bare (100)-oriented MgO surface, one impact of a neutral 5 eV H atom, perpendicular impact aimed 1.09 Å off a top O and 1.11 Å off a top Mg, slab held at 0 K, depths counted downward from the highest host atom, negative above it by r²SCAN molecular dynamics (remark: the total energy wasn't well conserved; one trajectory, not a mean) → gain in potential energy (at 0.3 fs) -0.05 eV, gain in potential energy (at 2.3 fs) -0.13 eV, gain in potential energy (at 4.3 fs) -0.21 eV, gain in potential energy (at 6.3 fs) 0.16 eV, gain in potential energy (at 8.6 fs) 1.95 eV, gain in potential energy (at 11.4 fs) 3.20 eV
(-111) surface of monoclinic HfO2, hydroxylated with 2.3 terminal and 2.3 bridging OH groups per nm², after exchange of OH for F at 3.1 per nm², recoil ejection of F from the surface, single recoil event of 8.337 eV, F knocked outward at 0° to the surface normal, starting 1.11 Å below the highest atom, 2 F-Hf bonds to the substrate, 1.31 nm² supercell at 0 K by r²SCAN molecular dynamics (remark: the fragment may still share charge with the slab where its flight was stopped) → gain in potential energy (at 5.99 fs) 1.14 eV, gain in potential energy (at 12.68 fs) 2.93 eV, gain in potential energy (at 19.1 fs) 4.10 eV, gain in potential energy (at 27.88 fs) 5.11 eV, gain in potential energy (at 36.88 fs) 5.76 eV, gain in potential energy (at 47.38 fs) 6.13 eV
rearranged form of hydroxylated hexagonal La2O3(0001), with OH, recoil ejection of OH from the surface, single 6.239 eV recoil event, entire OH fragment knocked perpendicularly away from the surface, initially held by 2 O–La bonds with its O atom 0.76 Å lower than the highest atom, lateral cell area 1.20 nm², 0 K by r²SCAN molecular dynamics → gain in potential energy (at 54.62 fs) 3.96 eV, gain in potential energy (at 65.12 fs) 4.20 eV
slab of Si(100)-(2×1) with each dimer atom capped by one H and HCl subsequently added at an areal density of 3.4 nm⁻², recoil ejection of H from the surface, 1.18 nm² slab at 0 K, H launched at 3.711 eV along the outward normal from 2.10 Å below the top atom, 1 bond to substrate Si, single run by r²SCAN molecular dynamics → gain in potential energy (at 2.14 fs) 1.12 eV, gain in potential energy (at 4.96 fs) 2.52 eV, gain in potential energy (at 9.23 fs) 3.13 eV, gain in potential energy (at 15.25 fs) 3.37 eV, gain in potential energy (at 22.88 fs) 3.47 eV, gain in potential energy (at 33.13 fs) 3.51 eV
initially clean Al(110) with 1.1 Br atoms added per nm², recoil ejection of AlBr from the surface, T = 0 K, supercell area 0.90 nm², one trajectory following a 2.765 eV outward normal recoil of the whole AlBr species, with its Al atom 2.32 Å deeper than the topmost atom and 7 Al–Al bonds to the surface by r²SCAN molecular dynamics → gain in potential energy (at 23.44 fs) 0.32 eV, gain in potential energy (at 50.71 fs) 0.94 eV, gain in potential energy (at 81.88 fs) 1.54 eV, gain in potential energy (at 120.84 fs) 1.97 eV, gain in potential energy (at 171.48 fs) 2.29 eV
H/TiN(100) at a coverage of 11.2 atoms/nm² on the initially bare surface, recoil ejection of TiH from the surface, TiH launched outward along the surface normal with 8.857 eV, all its atoms moving at one velocity, 4 Ti-N and 1 Ti-H surface bonds, Ti 2.67 Å below the highest atom, 0.71 nm² cell at 0 K, single run by r²SCAN molecular dynamics → gain in potential energy (at 107.63 fs) 7.29 eV, gain in potential energy (at 139.13 fs) 7.47 eV, gain in potential energy (at 176.63 fs) 7.34 eV, gain in potential energy (at 218.63 fs) 7.70 eV
bare Mo(110) slab, one impact of a neutral 50 eV Ar atom, normally incident on a substrate at 0 K, aimed 0.1 Å off the outermost molybdenum atom, along a line 0.10 Å from top-layer molybdenum and 1.47 Å from molybdenum 2.1 Å beneath the top, depths from the outermost substrate atom, negative on the vacuum side by r²SCAN molecular dynamics (remark: one trajectory, not a mean) → gain in potential energy (at 0.8 fs) -0.03 eV, gain in potential energy (at 5 fs) -0.03 eV, gain in potential energy (at 9.2 fs) 0.09 eV, gain in potential energy (at 13.4 fs) 1.21 eV, gain in potential energy (at 17.8 fs) 13.94 eV, gain in potential energy (at 21.9 fs) 36.21 eV
Si0.5Ge0.5(100)-(2×1), with one Cl on each dimer atom, one impact of a neutral 50 eV Ar atom, incident along the normal, aimed at a point 0.1 Å from the highest Si atom, on a line that passes 0.64 Å from Cl 1.9 Å above the top and 0.10 Å from Si at the top, slab at 0 K, depths below the host's highest atom, negative above it by r²SCAN molecular dynamics (remark: one trajectory, not a mean) → gain in potential energy (at 0.8 fs) -0.01 eV, gain in potential energy (at 5 fs) 0.07 eV, gain in potential energy (at 9.2 fs) 1.01 eV, gain in potential energy (at 13.5 fs) 6.82 eV, gain in potential energy (at 18.5 fs) 20.65 eV, gain in potential energy (at 26 fs) 7.42 eV
bare Cu(111) slab, one impact of a neutral 50 eV Ar atom, normally incident on a substrate at 0 K, aimed 0.1 Å off the outermost copper atom, along a line 0.10 Å from top-layer copper and 1.36 Å from copper 2.1 Å beneath the top, depths from the outermost substrate atom, negative on the vacuum side by r²SCAN molecular dynamics (remark: one trajectory, not a mean) → gain in potential energy (at 501.3 fs) 11.59 eV
self-supported h-BN sheet one atomic layer thick, one impact of a neutral 25 eV F atom, impinging along the normal, aimed 0.1 Å from the highest B, with the line 0.10 Å from an B atom and 1.38 Å from an N atom at the top, surface at 0 K, depths below the host's highest atom (above it negative) by r²SCAN molecular dynamics (remark: one trajectory, not a mean) → gain in potential energy (at 49.4 fs) 16.51 eV, gain in potential energy (at 73 fs) 15.78 eV, gain in potential energy (at 96.9 fs) 18.34 eV, gain in potential energy (at 138.8 fs) 17.93 eV, gain in potential energy (at 590.2 fs) 9.18 eV
rearranged form of amorphous InGaZnO4 with OH, then modified (added HF: 5.2 per nm²), recoil ejection of ZnF from the surface, kick along the outward normal to the group ZnF as a whole with ligands that it shared with its neighbours, which has 3 Zn-O, 1 Zn-F and 1 F-Zn bonds to the surface and whose Zn lies 3.80 Å below the highest atom, 1.16 nm² cell at 0 K, one trajectory after a recoil of 10.98 eV by r²SCAN molecular dynamics (remark: may be off, as the trajectory didn't conserve energy well; a learned potential made the glass) → gain in potential energy (at 101.79 fs) 5.37 eV, gain in potential energy (at 124.11 fs) 6.05 eV, gain in potential energy (at 148.11 fs) 5.74 eV, gain in potential energy (at 179.61 fs) 6.14 eV, gain in potential energy (at 212.39 fs) 6.52 eV, gain in potential energy (at 263.39 fs) 6.45 eV
bare Fe(100) slab, recoil ejection of Fe from the surface, single trajectory, 5.865 eV recoil of the topmost Fe atom along the outward surface normal, 9 Fe–Fe bonds to the substrate, cell area 0.65 nm², T = 0 K by r²SCAN molecular dynamics → gain in potential energy (at 13.22 fs) 0.66 eV, gain in potential energy (at 24.24 fs) 1.59 eV, gain in potential energy (at 39.38 fs) 2.75 eV, gain in potential energy (at 54.33 fs) 3.58 eV, gain in potential energy (at 76.26 fs) 4.38 eV, gain in potential energy (at 103.95 fs) 4.87 eV